We ran r2SCAN ΔSCF on r2SCAN+rVV10 geometries on an N atom (in a molecule with no bond to the surface; bonded to 2 H and C; accepting an H bond from O, donating an H bond to O) of intact adsorbed tBuNH2 on silanol-terminated SiO<sub>2</sub> (α-cristobalite, (101) face) with 4.9 single ≡Si–OH sites per nm² (adsorbate coverage of 0.61 per nm²) (remark: its lab check passed, but had no case like this) and found that its N 1s binding energy (referenced to the vacuum level of the adsorbate-free surface, calibrated to one measured line) is 405.00 eV.
When a surface N atom (bonded to Si, and to Ta of the adsorbate; accepting an H bond from N; level with the adsorbate-free surface's top heavy atom) beside the adsorbed product of the step N-H* + TaCl5 → N-TaCl4* + HCl on NH<sub>2</sub>- and NH-covered beta-phase Si<sub>3</sub>N<sub>4</sub>(0001) (6.0 and 6.0 per nm², respectively) (adsorbate coverage of 0.67 per nm²) is calculated with PBEsol ΔSCF on r2SCAN+rVV10 geometries (remark: its lab check passed, but had no case like this; the product may have lower forms), the N 1s binding energy (referenced to the vacuum level of the adsorbate-free surface, calibrated to one measured line) is 400.59 eV and the E<sub>B</sub>(N 1s) − E<sub>B</sub>(substrate N 1s) is 0.04 eV.
We ran HSE06 ΔSCF on r2SCAN+rVV10 geometries on an N atom (bonded to 2 C and Si, and to Hf of the surface) of intact adsorbed SiMe3(NMe2) on pristine monoclinic HfO<sub>2</sub>(001) (adsorbate coverage of 0.95 per nm²) (remark: its lab check passed, but had no case like this; the surface is metastable, as it has a lower form; a bond of the surface opens) and found that its N 1s binding energy (referenced to the vacuum level of the adsorbate-free surface, calibrated to one measured line) is 405.13 eV.